r²SCAN+rVV10 gives the etch step PF3(g) → F (on 1 Ga) + PF2 (on 1 Ga and 1 N) (PF3 breaking its P-F bond) on bare GaN(10-10) (0.99 nm² cell) (remark: the saddle covers only a later part of the step) a F-P distance at the transition state (a bond that the reaction breaks) of 1.75 Å.

r²SCAN+rVV10 gives the etch step PF3(g) → F (on 1 Al) + PF2 (on 1 Al and 1 O) (PF3 breaking its P-F bond) on pristine α-Al$_{2}$O$_{3}$(0001) (1.37 nm² supercell) a F-P distance at the transition state (a bond that the reaction breaks) of 1.86 Å.